Calculated properties

compound & space group & observed & theory & remark & E_f [eV/atom] \\
\hline
Al3GaAs4 & R3m & - & PET-MAD-S 1.6 (machine-learned potential) & - & -0.6 \\
BaSrRuO4 & I4mm & - & DFT (PBEsol) & - & -2.1 \\
In2TeSe & P4/mmm & - & PET-MAD-S 1.6 (machine-learned potential) & - & -0.2 \\
ilmenite-type magnesium metagermanate & R-3 & MgGeO3 (phase not stated): formation enthalpy -1208.3 kJ/mol, or -2.5046 eV/atom (298 K) & optB88-vdW & - & -2.3 \\
Hf3TiN4 & R-3m & - & DFT (LDA) & - & -2.4 \\
Cu2NiTe3 & P-6m2 & - & SevenNet-0 (machine-learned potential) & - & 0.0 \\
LaNi2Sn2 & I4/mmm & - & DFT (r2SCAN) & - & -0.5 \\
InB3P4 & Amm2 & - & MACE-MPA-0 (machine-learned potential) & doubtful: it includes the strain energy of another functional's geometry & 0.5 \\
TiMoN2 & P-6m2 & - & PET-OMat-S (machine-learned potential) & - & -1.0 \\
RbKNb2O6 & Amm2 & - & MACE-MPA-0 (machine-learned potential) & - & -2.6 \\
NiCu2 & Fm-3m & - & optB86b-vdW & - & 0.5 \\
TaZn2 & Fd-3m & - & PET-MAD-S 1.6 (machine-learned potential) & - & -0.2 \\